First-principles data

crystal & case & method & remark & shift of the vacuum level by the adsorbate (relative to the adsorbate-free surface) [eV] \\
\hline
(101) surface of α-cristobalite SiO2 bearing 2.4 trimethylsiloxy and 2.4 OH groups per square nanometer & intact adsorbed 2,2,6,6-tetramethyl-3,5-heptanedione (enol), adsorbate coverage of 0.61 per nm² & r²SCAN on r²SCAN+rVV10 geometries & one of several forms of this termination & -0.64 \\